Task: estimate the HSE06 result for the In_Ga-Cd_Ga complex in wurtzite gallium(III) nitride (charge 0, spin 1/2, about Cs symmetry, nucleus: In with 4 N at 2.10 to 2.11 Å, part of the defect, 5.15 Å from the atom with the most spin) (remark: the isotropic part lacks core polarization).
Answer: principal ¹¹⁵In hyperfine coupling constant of smallest magnitude -63.4 MHz, A(¹¹⁵In) principal value (second largest in magnitude) -79.4 MHz and ¹¹⁵In hyperfine A-tensor eigenvalue with the largest absolute value -79.7 MHz

Q: What does HSE06 give for the Zn_In-F_O complex in bixbyite indium sesquioxide in Ia-3 (charge +1, spin 1/2, on the In site with 6 O at a mean 2.19 Å, about C1 symmetry, nucleus: In with 6 O at 2.12 to 2.26 Å, 3.86 Å from the atom with the most spin) (remark: the isotropic part lacks core polarization)?
A: The principal ¹¹⁵In hyperfine coupling constant of smallest magnitude is -62.4 MHz, the A(¹¹⁵In) principal value (second largest in magnitude) is -63.2 MHz and the ¹¹⁵In hyperfine A-tensor eigenvalue with the largest absolute value is -65.3 MHz.

Q: What does HSE06 give for the Zn_Ga-W_In complex in indium gallium zinc oxide (InGaZnO4) in P2/m (Ga and Zn ordered in rows, charge +1, spin 1/2, on the In site with 6 O at a mean 2.19 Å, about C1 symmetry, nucleus: In with 6 O at 2.14 to 2.31 Å, 3.34 Å from the atom with the most spin, mean of 2 alike) (remark: the isotropic part lacks core polarization)?
A: The principal ¹¹⁵In hyperfine coupling constant of smallest magnitude is 332 MHz, the A(¹¹⁵In) principal value (second largest in magnitude) is 333 MHz and the ¹¹⁵In hyperfine A-tensor eigenvalue with the largest absolute value is 348 MHz.

Task: estimate the HSE06 result for the Cu_i-In_Hf complex in m-hafnium dioxide (charge +1, spin 1/2, about C1 symmetry, nucleus: In with 7 O at 2.11 to 2.38 Å and 1 Cu at 2.51 Å, part of the defect, 2.51 Å from the atom with the most spin) (remark: the isotropic part lacks core polarization).
Answer: principal ¹¹⁵In hyperfine coupling constant of smallest magnitude -22.7 MHz, A(¹¹⁵In) principal value (second largest in magnitude) -23.1 MHz and ¹¹⁵In hyperfine A-tensor eigenvalue with the largest absolute value -25.0 MHz

Q: What does HSE06 give for the In_Si-Au_Si complex in diamond cubic elemental silicon (charge -1, spin 1/2, about Cs symmetry, nucleus: In with 3 Si at 2.53 to 2.54 Å and 1 Au at 2.74 Å, part of the defect, 3.84 Å from the atom with the most spin) (remark: the isotropic part lacks core polarization)?
A: The principal ¹¹⁵In hyperfine coupling constant of smallest magnitude is -42.8 MHz, the A(¹¹⁵In) principal value (second largest in magnitude) is -54.0 MHz and the ¹¹⁵In hyperfine A-tensor eigenvalue with the largest absolute value is -63.1 MHz.

Task: estimate the HSE06 result for the In_Sn-In_Sn complex in rutile stannic oxide (charge -1, spin 1/2, about Cs symmetry, nucleus: In with 6 O at 2.09 to 2.25 Å, part of the defect, 2.25 Å from the atom with the most spin) (remark: the isotropic part lacks core polarization).
Answer: principal ¹¹⁵In hyperfine coupling constant of smallest magnitude -52.8 MHz, A(¹¹⁵In) principal value (second largest in magnitude) -54.0 MHz and ¹¹⁵In hyperfine A-tensor eigenvalue with the largest absolute value -59.1 MHz